Simulation summary

The etch step (*O)3SiF + NH3(g) → (*O)2SiF(NH2) + *OH (NH3 breaking the Si-O back bond) on α-cristobalite SiO2(101) with 4.9 single silanols per nm² (1.63 nm² cell) was studied in HSE06-D3(BJ)//r²SCAN+rVV10 (remark: not checked against measurements), where its adsorption energy before reaction (negative if bound) equals -0.79 eV, its reaction energy (from the separated reactants to the product) equals 0.31 eV and its reaction energy (from the separated reactants to the product, at the best site found) equals 0.22 eV. Within DFT-r2SCAN, Cu substituting for Co at the coincidence interface of Si-terminated CoSi2(111) with N-terminated WC-type TaN(0001) (Co-site substitutional solute 1.4 Å off the interface plane, 1 solute per 0.86 nm², 7:12 surface-cell ratio, 10.9° in-plane rotation, TaN under -2.2% and -2.2% strain) (remark: not checked against measurements; an idealized interface, with no sites tried inside the TaN; a lower structure may exist; the clean interface may be only metastable) is found to have a segregation energy from a substitutional site in bulk CoSi2 (negative if bound) of 0.12 eV. a Si vacancy near the interface of Si3N4 on Si(001) (2.5 Å into the Si from interface 2, at a site bonded to 4 Si) was studied in TASK (remark: one site in one model; shallow levels aren't counted; includes a wider rearrangement of the stack), where its stable charge with the Fermi level at the VBM of Si equals 0.00 e and its stable charge with the Fermi level at the CBM of Si equals -1 e. Lu5Ni2In4 (Pbam) (r2SCAN structure, axes c < a < b) was studied in DFT-r2SCAN, where its mean Fermi velocity equals 4.53 ×10⁵ m/s. Within RPBE on rescaled rev-vdW-DF2 geometries, F diffusion into the Si-terminated C54-TiSi2(111) surface (axes a < b < c, the most weakly bound atom of an adsorbed layer of 10.3 F atoms/nm² (7 per cell), with the others left on the surface, from its most stable site on the surface to that up to 2.15 Å deep) (remark: not checked against measurements; the clean surface is partly reconstructed; the layer reconstructs the surface, and other reconstructions may be lower; a whole plane shifted sideways, so it may depend on the slab's size; the saddle leads to a state with a displaced host atom) is found to have an overall barrier (without zero-point energy) of 4.20 eV. Within PBE0-D3(BJ)//ωB97X-D3(BJ), the dissociation of MnBr(CO)3 into Mn(CO)3 and Br in the gas phase (remark: not checked against measurements) is found to have a bond dissociation energy at 0 K of 3.37 eV. O2 adsorbed on Ru(0001) precovered with 0.6 cymene per nm² (1.59 nm² cell, cymene: p-cymene) was studied in rev-vdW-DF2 (remark: this method missed its lab check on clean surfaces; an adsorbed state may be short-lived), where its adsorption energy (negative if bound) equals -2.20 eV. Within B2GP-PLYP-D3(BJ)//ωB97X-D3(BJ), gaseous PH2(CF3) (name: (trifluoromethyl)phosphine) (remark: not checked against measurements; the ion is at best metastable) is found to have an adiabatic electron affinity of -0.64 eV and an anion vertical detachment energy of 1.20 eV. Within ωB97M-V//ωB97X-D3(BJ), gaseous Al(tBu) (name: (tert-butyl)aluminium) is found to have a C 2p share of the orbital emptied by vertical ionization of 35 %, a Al 3p share of the orbital emptied by vertical ionization of 27 %, a Al 3s share of the orbital emptied by vertical ionization of 22 %, a H 1s share of the orbital emptied by vertical ionization of 8 %, a share of the orbital emptied by vertical ionization that lies outside the free atoms' occupied shells of 5 % and a root-mean-square radius of the orbital emptied by vertical ionization of 2.1 Å. Within scalar-relativistic r²SCAN, an isolated system of one neutral lutetium atom and one neutral platinum atom (putative electronic ground state) is found to have a highest occupied orbital energy (0.45 Å apart) of -3.55 eV, a highest occupied orbital energy (0.5 Å apart) of -3.55 eV, a highest occupied orbital energy (0.6 Å apart) of -3.09 eV, a highest occupied orbital energy (0.7 Å apart) of -3.32 eV, a highest occupied orbital energy (0.8 Å apart) of -3.45 eV and a highest occupied orbital energy (0.9 Å apart) of -3.48 eV. *MoO2Cl → *MoO2 + *Cl over Mo(321) was studied in rev-vdW-DF2 (remark: this method missed its lab check), where its activation barrier from the adsorbed reactant equals 0.18 eV. Within DFT-HSE06, wurtzite-structure ZnO with 4.17% of its cation sites occupied by Be (unstressed single-domain crystal, disorder represented by a single Zn46Be2O48 quasirandom cell) (remark: the same calculation in r2SCAN+rVV10 missed its lab check) is found to have a piezoelectric constant d33 of 9.3 pm/V, a piezoelectric constant d31 of -4.6 pm/V, a piezoelectric constant d15 of -9.6 pm/V and a piezoelectric constant d33,f of a clamped film (along c) of 5.07 pm/V. Within DFT-HSE06, interstitial W in zinc-blende GaAs (F-43m) (in its lowest form at each charge) is found to have a relaxation volume (charge +2, Fermi level at the valence band top) of 12.2 Å³, a relaxation volume (charge +2, Fermi level at the conduction band bottom) of 49.7 Å³, a slope of the formation energy with tensile biaxial strain in the (001) plane (charge +2, Fermi level at the valence band top) of -63 meV/%, a slope of the formation energy with tensile strain under uniaxial stress along [110] (charge +2, Fermi level at the valence band top, minimum over orientations) of -36 meV/% and a slope of the formation energy with tensile strain under uniaxial stress along [110] (charge +2, Fermi level at the valence band top, maximum over orientations) of -25 meV/%. a free-standing rutile (P42/mnm) TiO2(001) slab with 5 cation layers (no adsorbates) was studied in r²SCAN+rVV10 (remark: not checked against measurements), where its mean bond length of O bound to 2 cations (at the surface) equals 1.89 Å and its mean Bader charge of O bound to 2 cations (at the surface) equals -1.14 e. B on Al's site next to O on N's site in wurtzite AlN (P63mc) (charge -1) was studied in DFT-r2SCAN (remark: such values missed their lab check, which had only other elements), where its initial-state Al 2p binding-energy shift from the perfect crystal (mean over 3 atoms 2.6 Å from the defect's centre) equals -0.08 eV, its initial-state Al 2p binding-energy shift from the perfect crystal (mean over 2 atoms 3.5 Å from the defect's centre, the lower in value of 2 sorts there) equals -0.92 eV, its initial-state Al 2p binding-energy shift from the perfect crystal (mean over 2 atoms 3.5 Å from the defect's centre, the higher in value of 2 sorts there) equals -0.48 eV, its initial-state Al 2p binding-energy shift from the perfect crystal (one atom 4.8 Å from the defect's centre) equals -0.60 eV and its initial-state Al 2p binding-energy shift from the perfect crystal (one atom 6.0 Å from the defect's centre) equals -0.62 eV. The reaction O-[C3H9Si]* + MoO2Cl2 → O-MoOCl2(O[C3H9Si])* at a full inhibitor layer of (dimethylamino)trimethylsilane (bound by SiMe3(NMe2) + H* → SiC3H9* + C2H7N; 2.7 per nm²) on amorphous Al2O3 film surface with an areal OH density of 7.2/nm² (A = 1.11 nm², P = 10 Pa) was studied in transition-state theory on r²SCAN+rVV10 (remark: not checked against measurements; one patch of a glass that a learned potential made; the product can fall back, so it assumes a further step that takes 1 s; the slab has a lower form; with estimated vibrations), where its log10 of the net rate per site in s⁻¹, ignoring competing reactions (250 °C) equals -6.4, its log10 of the net rate per site in s⁻¹, ignoring competing reactions (400 °C) equals -5.3 and its log10 of the net rate per site in s⁻¹, ignoring competing reactions (550 °C) equals -6.5.